| Crystal | Space group | Functional | Formation enthalpy [eV atom⁻¹] |
|---|---|---|---|
| Cu8Ge3 | C2/m | PBEsol | 0.0 |